Calculated properties

Ru/ML-WS₂ (single adatom) at 1.5% biaxial tension was studied in r²SCAN+rVV10 (remark: this method missed its lab check on barriers), where its lowest hopping diffusion barrier equals 1.054 eV.
the W monomer on Ru(0001) with a quarter of the first-layer atoms replaced by Ge was studied in DFT (PBEsol) (remark: not checked against measurements; the added element's arrangement is assumed), where its lowest hopping diffusion barrier equals 0.808 eV and its exchange diffusion barrier with a surface atom equals 1.092 eV.
Within DFT (PBEsol), the Co monomer on Ta(110) with a quarter of the first-layer atoms replaced by Cu (remark: not checked against measurements; the adatom is metastable, as it's lower once it enters or rearranges the surface; functionals disagree on its spin; the added element's arrangement is assumed) is found to have a lowest hopping diffusion barrier of 0.861 eV.
Within RPBE, a single palladium atom on the (111) face of aluminum (remark: the same calculation in r2SCAN+rVV10 missed its lab check on barriers) is found to have a lowest hopping diffusion barrier of 0.069 eV.
Sn/1T-SnS₂ monolayer (single adatom) was studied in r²SCAN+rVV10 (remark: this method missed its lab check on barriers; may depend on the cell and k-mesh), where its lowest hopping diffusion barrier equals 0.277 eV.
Pt/ML-MoS₂ (single adatom) at 1.5% biaxial tension was studied in HSE06//r²SCAN+rVV10 (remark: the same calculation in r2SCAN+rVV10 missed its lab check on barriers), where its lowest hopping diffusion barrier equals 0.669 eV.
Within RPBE, an isolated Pt adatom on Ti(0001) under 3% biaxial compressive strain (remark: not checked against measurements; probably depends on the cell's size; the clean slab's structure differs between functionals) is found to have a lowest hopping diffusion barrier of 0.234 eV.
Within r²SCAN+rVV10, a single adsorbed iridium atom on (111)-oriented platinum strained 1.5% in biaxial tension (remark: not checked against measurements; functionals disagree on its spin; the slab's magnetism may be an artefact) is found to have a lowest hopping diffusion barrier of 0.526 eV.
Within DFT (PBEsol), a single W adatom on monolayer WSe2 under 1.5% of biaxial tension (remark: the same calculation in r2SCAN+rVV10 missed its lab check on barriers; a closer site of lower spin may have been missed; the adatom is metastable, as it's lower once it enters or rearranges the surface) is found to have a lowest hopping diffusion barrier of 0.511 eV.
Within DFT (PBEsol), a single adsorbed manganese atom on (111)-oriented rhodium strained 3% in biaxial tension (remark: not checked against measurements) is found to have a lowest hopping diffusion barrier of 0.166 eV.
Within RPBE, a single Zn adatom on bare RuAl(110) (remark: the same calculation in r2SCAN+rVV10 missed its lab check on barriers) is found to have a lowest hopping diffusion barrier of 0.232 eV and an activation energy for surface diffusion by hopping, second-lowest-barrier direction of 0.548 eV.
Within DFT (PBEsol), Pb/α-Al₂O₃(0001) (single adatom, clean surface) (remark: the same calculation in r2SCAN+rVV10 missed its lab check on barriers) is found to have a lowest hopping diffusion barrier of 0.283 eV.